First-principles data

Crystal  Case  Functional  Rise of the Ta (at 16.41 fs) [Å]  Rise of the Ta (at 36.06 fs) [Å]  Rise of the Ta (at 55.71 fs) [Å]  Rise of the Ta (at 78.17 fs) [Å]  Rise of the Ta (at 109.04 fs) [Å]  Rise of the Ta (at 151.15 fs) [Å]
bare cubic TaN(100)  recoil ejection of Ta from the surface, 0.77 nm² slab at 0 K, Ta launched at 9.477 eV along the outward normal from 0.35 Å below the top atom, 5 bonds to substrate N, single run  r²SCAN molecular dynamics  0.51  1.07  1.56  2.02  2.50  3.01